compound  space group  case  theory  remark  result
monoclinic HfO2  P21/c  Al on Hf's site next to Y on Hf's site, charge -1, spin 1/2, about C1 symmetry, nucleus: Y with 7 O at 2.14 to 2.53 Å, part of the defect, 2.53 Å from the atom with the most spin  HSE06  this charge is never the stable one; the isotropic part lacks core polarization  A<sub>iso</sub>(⁸⁹Y) -9.72 MHz; ⁸⁹Y dipolar hyperfine coupling constant T (A∥ = A<sub>iso</sub> + 2T) -2.10 MHz
alpha-quartz germanium dioxide  -  point defect Hf<sub>Ge</sub>, charge 0  r2SCAN  -  avg. Bader charge (4 O sites, 1.9 Å from defect center) -1.25 e; avg. Bader charge (2 O sites, 3.3 Å from defect center) -1.27 e; avg. Bader charge (4 Ge sites, 3.3 Å from defect center) 2.51 e; avg. Bader charge (2 O sites, 3.4 Å from defect center) -1.26 e; avg. Bader charge (2 O sites, 3.7 Å from defect center) -1.26 e; q<sub>Bader</sub>(O) for one atom 4.1 Å from the defect center -1.26 e
adsorbate-free wurtzite-structure ZnO(10-10)  -  ordered monolayer of the thiol C6H5F9S (R-SH → RS* + H*, R = 1H,1H,2H,2H-perfluorohexyl, H* on a surface anion)  r2SCAN+rVV10 on rev-vdW-DF2 geometries  this kind of calculation missed its lab check  coverage Γ of lowest E per molecule (tested at 1.99, 2.39 and 2.98) 1.99 molecules/nm²
GeS<sub>2</sub> in the amorphous state  -  one NH3 molecule, at one cell's bottleneck, in a ring of 9 Ge and 9 S atoms, centred 2.21 Å from the nearest atom of the undisturbed glass, closest contact N to Ge 2.17 Å  rev-vdW-DF2 on r2SCAN+rVV10 geometries  not checked against measurements; a learned potential made the glass; a lower path may be missing; the top is approximate, as no saddle converged  permeation barrier (highest point on the lowest-barrier path through the glass, relative to the free gas) -0.17 eV; E<sub>a</sub> for diffusion (highest transition state on the easiest route through the glass vs. the most stable site) 0.90 eV
RhCl(CO)(ads) → RhCl(ads) + CO(ads) on O-covered Rh(211), initial O coverage 15.0 atoms nm⁻²  -  1.07 nm² cell  r2SCAN+rVV10//rev-vdW-DF2  the same calculation in rev-vdW-DF2 missed its lab check on clean surfaces' barriers; the surface itself rearranges; the layer rearranges into a higher form than its reference, and a lower one may exist; the search may have missed a lower arrangement of the layer; the slab's lower magnetic state isn't used  reaction barrier measured from the adsorbed reactant 2.32 eV
loss of one H atom from adsorbed (CH<sub>3</sub>)<sub>3</sub>CNH<sub>2</sub> to the Mo(110) surface, leaving (CH<sub>3</sub>)<sub>3</sub>CNH* and H*, at a C<sub>6</sub>H<sub>6</sub> precoverage of 1.7 per nm²  -  1.75 nm² cell  optB88-vdW//rev-vdW-DF2  the same calculation in rev-vdW-DF2 missed its lab check on clean surfaces' barriers; the clean surface's cell may differ in width  ΔE<sub>a</sub>,app (covered − clean), with gas-phase reference states 0.19 eV
Na<sub>2</sub>Si<sub>2</sub>O<sub>5</sub> in the amorphous state  -  reaction Si-O + HF → Si-F + H-O of one molecule with one Si-O bond, at one 1.61 Å bond picked as typical, with the attacked Si bonded to 4 O, and the leaving O to 2 Si at an angle of 162° to the bond  r2SCAN+rVV10  this method missed its lab check on reaction energies; a learned potential made the glass; other bonds change too; the search is unsure in glasses with a metal  Δ<sub>r</sub>E relative to the infinitely separated molecule and glass, negative if exoergic -0.24 eV
wurtzite-type Al<sub>0.75</sub>Sc<sub>0.25</sub>N containing 8.33 at.% substitutional arsenic on an anion basis  -  stress-free, one quasi-random Al36Sc12N44As4 cell, lowest unconstrained path found for polarization reversal in 48 formula units  r2SCAN+rVV10  -  volume per cation site at the transition state 24.19 Å³; (c/a)_TS 1.543; theoretical electronic band gap (at the transition state) 1.8 eV